protolytic elimination of HCl from NiCl₂ + CH₃SH to form Ni(CH₃S)Cl in the gas phase by ωB97X-D3(BJ) -> r(Ni–S) for the bond formed in the first product 2.10 Å, Mayer bond order (MBO) of the newly formed Ni–S bond in the first product 1.25, first product's Hirshfeld charge on nickel 0.35 e, distance between the newly bonded H and Cl atoms in the second product 1.28 Å, BO_Mayer(H–Cl) of the new bond in product 2 0.99